compound, symmetry, theory, result
SnBeK2Se4, #82, r²SCAN+rVV10, volume 28 Å³ per atom
La2ScZrP4, P2/m, DFT (r2SCAN), "band centre from the Fermi level (filled shells, P 3p) -2.79 eV"
Pd6SiBi2, #71, DFT (r2SCAN), field gradient Vzz (Si) 1.43 ×10²¹ V/m²; field gradient's asymmetry (Si) 0.71; field gradient Vzz (Bi) 27.3 ×10²¹ V/m²; field gradient's asymmetry (Bi) 0.95; quadrupole coupling size (Bi) 279 MHz; highest NQR line (Bi) 42.9 MHz
TmSm2Rb3Te6, #12, r²SCAN+rVV10 shifted to the HSE06 gap, refractive index at 589 nm (perpendicular to the ab plane) 2.58; refractive index at 589 nm (along b) 2.87; refractive index at 589 nm (along a) 2.87
K2Mn3S4, P2/c, DFT (r2SCAN), electron effective mass 5.80 electron masses
KTl2CeBr6, P21/c, r²SCAN+U, mean Bader basin volume (K) 22.2 Å³; mean Bader basin volume (Tl) 34.3 Å³; mean Bader basin volume (Ce) 21.0 Å³; mean Bader basin volume (Br) 43.1 Å³
TaAmO2N, #40, DFT (r2SCAN), "sizes of spin moments (with spin-orbit coupling, Am) 5.85 μB"
NpIBrF, #160, r²SCAN+rVV10, site moments (Np) 3.51 μB
SnZnCo, #63, DFT (r2SCAN), largest spin moment within a sphere 0.98 μB
YbSr2SbBr3, #123, r²SCAN+rVV10, distance to the next valence band 0.00 eV
La3TiO6, Cmc21, hybrid DFT (HSE06), calculated least direct gap 1.76 eV
AmCe3O8, #166, DFT (r2SCAN), calculated whole band gap of the insulating spin 2.33 eV
Sc3PtZn3Si2, P-62m, DFT (r2SCAN), calculated band gap with spin-orbit coupling 0.00 eV
HgCuSBr, #51, r²SCAN+rVV10, "electrons per atom (filled shells, Br 4p) 5.7; band centre from the valence band top (filled shells, Br 4p) -3.15 eV"
SrAuAl2, Cmcm, DFT (r2SCAN), quadrupole coupling size (Al) 7.40 MHz; highest NQR line (Al) 2.21 MHz
Ti2CrS6, #12, r²SCAN+rVV10, quadrupole coupling size (Ti) 13.3 MHz; highest NQR line (Ti) 2.86 MHz